Simulation summary

Within PBE, the (001) surface of GaHg [P213] (11.4 Å film) is found to have a work function φ of 4.17 eV. An atomically thin sheet of BaZrTe6 [Amm2, #38] (2 layers thick) was studied in PBE+D3(BJ) (remark: doubtful), where its work function φ equals 4.35 eV. the FeAs4 (001) surface [C2/c, #15] (20.7-Å-thick slab) was studied in r2SCAN (remark: doubtful), where its work function φ equals 4.97 eV. Within revPBE, the Mn2CoNiP2 (010) surface [P2_1/m, #11] (6.8-Å-thick slab) is found to have a work function φ of 4.25 eV. Within PBEsol, the Co2NiSi6 (11-20) surface [P-3m1, #164] (3.8-Å-thick slab) is found to have a work function φ of 4.78 eV. the CuCrS2 (11-20) surface [R3m, #160] (3.5-Å-thick slab) was studied in PBEsol, where its work function φ equals 4.84 eV. A sheet of TaSSe [P63mc] (1 layer) was studied in vdW-DF-C09 (remark: doubtful), where its work function φ equals 5.81 eV. the CoPtNi (010) surface [Imm2, #44] (9.1-Å-thick slab) was studied in PBE, where its work function φ equals 4.90 eV. Within r2SCAN, the IrCoGeSi (100) surface [P2_1, #4] (18.8-Å-thick slab) is found to have a work function φ of 4.64 eV. The (110) surface of purple plague (AuAl2) [Fm-3m] (10.7 Å film) was studied in PBEsol, where its work function φ equals 4.69 eV. the delafossite CuInO2 (10-10) surface (4.8-Å-thick slab) was studied in PBE+D3(BJ), where its work function φ equals 5.48 eV. The (11-20) surface of CoPtSi4 [R-3m] (7.8 Å film) was studied in r2SCAN, where its work function φ equals 5.12 eV. A sheet of CuSnO2 [P4mm] (2 layers) was studied in PBE+D3, where its work function φ equals 5.16 eV. Within PBEsol, an atomically thin sheet of Fe2AsCl [P4mm, #99] (number of layers: 1) (remark: doubtful) is found to have a work function φ of 5.21 eV. The (100) surface of HfNiGeSi [Pmn21] (3.9 Å film) was studied in LDA, where its work function φ equals 4.72 eV. A film with its surfaces parallel to the (0001) planes of Zr3Al (thickness ≈ 10 Å, Hf substituted for the outermost Zr) was studied in optB88-vdW, where its work function φ equals 4.39 eV. Within rev-vdW-DF2, the hexagonal TaB2 (11-20) surface (7.7-Å-thick slab) is found to have a work function φ of 5.04 eV. In the lab, TaB2 (P6/mmm) shows a work function of 4.09 eV (298 K). the MoGeSi (110) surface [I4mm, #107] (6.9-Å-thick slab) was studied in revPBE, where its work function φ equals 4.18 eV. Within r²SCAN+D3(BJ)-ATM, a film with its surfaces parallel to the (10-10) planes of Pd3PtTe4 (thickness ≈ 7 Å, Se substituted for the outermost Te) is found to have a work function φ of 5.34 eV. the O'3-NaNiO2 (100) surface (7.5-Å-thick slab) was studied in PBEsol (remark: doubtful: the cells may differ in a second way, such as a distortion that only some of them made, so their differences needn't come from the stated change), where its work function φ equals 5.77 eV. The (110) surface of RuNiAl3 [I4mm] (4.3 Å film) was studied in PBE, where its work function φ equals 4.79 eV. Within PBE, a film with its surfaces parallel to the (001) planes of BaSi (thickness ≈ 10 Å, La substituted for the outermost Ba) is found to have a work function φ of 2.92 eV. Within PBEsol, the RuCoAl2 (110) surface [P4/mmm, #123] (6.2-Å-thick slab) is found to have a work function φ of 4.90 eV. Within PBEsol, the HfMoSi (001) surface [Pnma, #62] (8.1-Å-thick slab) is found to have a work function φ of 4.37 eV.